Simulation summary

formula & system & method & remark & result \\
\hline
polar orthorhombic ZrO$_2$ & interstitial Ru ($\mathrm{Ru_{i}}$) & G₀W₀@r²SCAN + r²SCAN relaxation energies & a lower state may be missing; less sure for a partly filled d or f shell; the host's gap may be too narrow; not converged with the cell's size; not checked against measurements & ε(3+/2+) − E$_v$ 1.85 eV; ε(2+/0) − E$_v$ 3.46 eV; ε(0/2−) − E$_v$ 4.56 eV \\
CoCl$_2$_ads + Al_ads → AlCl_ads + CoCl_ads on (Al,Co)-terminated CoAl(110) & - & optB88-vdW//rev-vdW-DF2 & this method puts whole depositions too far uphill; the program warned about an electronic state & reaction energy for separately adsorbed reactants and products -1.12 eV \\
amorphous phase of In-Ga-Zn-O with 1:3:6 cation stoichiometry & Zn atom (bonded to 4 O at 1.92 to 2.01 Å), defect-free, melt-quenched sample 3 & r2SCAN & such values missed their lab check; a learned potential made the glass; the sign means little, as η is near 1 & C_Q(⁶⁷Zn) -13.1 MHz; quadrupolar asymmetry parameter η$_Q$ 0.97 \\
an O vacancy with added F near the interface of amorphous HfO2 on amorphous InGa3Zn2O8 & 0.2 Å into the amorphous HfO2 from interface 1 & HSE06 & one site in one model; shallow levels aren't counted & stable charge state across the a-InGa$_3$Zn$_2$O$_8$ band gap 1 e \\
I substituting for one Pd atom in the first layer of the Pd(111) surface & iodine relaxes away from the ideal site & rev-vdW-DF2 & - & I z-coordinate relative to the top atoms of the clean slab (positive towards vacuum) 0.87 angstrom; displacement Δr of I from its nominal lattice site 0.87 angstrom; d$_{min}$(I–Pd) 2.89 angstrom; I Bader charge 0.04 e; max. host atom displacement 0.02 angstrom \\
α-PbO$_2$-structured TiO$_2$ with 2 Y_Ti and 1 Mo_Ti substitutions in 8 formula units & fully optimized lattice, most stable atomic arrangement found & PBEsol & the same calculation in r2SCAN+rVV10 missed its lab check; the α-PbO2-type cell is partly reconstructed; these methods wrongly put other TiO2 phases below rutile; the α-PbO2-type cell's phonons weren't tested & total-energy difference (this phase minus rutile) -175.8 meV per formula unit \\
a free-standing (011) film of 8 cation layers cut from polar orthorhombic (Pca21) HfO2 & polar axis c, with 3 H2O taken up on each face per 37 Å² cell & r²SCAN+rVV10 & not checked against measurements & relative change in interlayer spacing from the bulk value for cation layers 7 and 8 (layer 1 at the positive face of the polarisation) 1.9 % \\
amorphous carbon hydrogenated to 36 at.% H (model composition C$_{96}$H$_{54}$) & reaction C=C + HF → C(F)-CH of one molecule with one C=C bond, at one 1.32 Å bond picked as typical, with the attacked C bonded to 3 C, and the double bond's other C to 3 C at angles of 116° and 126° to the bond & r²SCAN on r²SCAN+rVV10 geometries & not checked against measurements; the glass is a bond-switching model & ΔE(free molecule + empty glass → pre-reaction complex) -0.40 eV \\